zinc-blende SnC (F-43m), (110) surface, 8.9 Å film, hydrogen-capped / HSE06@PBE / computed min. direct gap: 2.647 eV
wurtzite ZnS(10-10), 13.1 Å film / DFT (LDA) / E_vac − E_CBM: 4.11 eV [experiment: ZnS (cubic, F-43m): electron affinity = 3.9 eV (298 K)]